compound; space group; functional; modulus of elasticity in shear [GPa]; modulus of elasticity [GPa]
intermetallic Ca2Zn15Ga2; No. 166; DFT (r2SCAN); 53; 131
zirconium nickel boride (ZrNi5B2); No. 12; DFT (r2SCAN); 71; 191
tin antimonide (SnSb3); No. 166; DFT (r2SCAN); 18; 46
Cs3TeF; Pm-3m; r²SCAN+rVV10; 11; 29
cesium molybdenum telluride (Cs3Mo15Te17); No. 176; DFT (r2SCAN); 14; 35
TaRu2; Pnma; DFT (r2SCAN); 119; 313
mercury indium gallium selenide (HgInGaSe4); No. 82; r²SCAN+rVV10; 17; 44
PrCd2Sb; P4/mmm; r²SCAN+rVV10; 28; 73
ordered Ga0.875Al0.125As; No. 216; DFT (r2SCAN); 47; 117
Rb3BP2; No. 15; r²SCAN+rVV10; 9; 23
lithium lanthanum zinc carbide (LiLa8Zn7C8); No. 8; DFT (r2SCAN); 12; 35
Heusler LiAg2Sn; -; DFT (r2SCAN); 20; 55
intermetallic Li3Ca2; No. 166; DFT (r2SCAN); 5; 14
scandium zirconium nitride (Sc2ZrN3); No. 12; DFT (r2SCAN); 175; 418
strontium hafnium tin oxide (Sr24Hf5SnO36); No. 147; DFT (r2SCAN); 52; 132
vanadium tungsten molybdenum oxide (VW12Mo11O48); No. 65; r²SCAN+U; 100; 262
intermetallic La2Pd15Ag2; No. 166; DFT (r2SCAN); 39; 107
InSbO3; No. 33; DFT (r2SCAN); 37; 99
magnesium iridium arsenide (Mg4Ir7As6); No. 229; DFT (r2SCAN); 72; 190
Co3Ge2Si; No. 1; DFT (r2SCAN); 99; 254
intermetallic TiMnPt2; No. 123; DFT (r2SCAN); 88; 230
Tl2CdGeS4; I-42m; r²SCAN+rVV10; 14; 38
intermetallic SmMgAu; No. 189; DFT (r2SCAN); 23; 63
Ta4AlGe; I422; DFT (r2SCAN); 117; 294